Simulation summary

Crystal	Symmetry	System	Method	Work function Φ [eV]	measured
CaF2-type NiSi$_{2}$	-	(331) slab, spin polarisation off	r2SCAN	4.80	NiSi2 (Fm-3m): work function = 5.03 eV
TcMoW$_{2}$	Fm$\bar{3}$m	(311) slab	PBEsol	4.23	-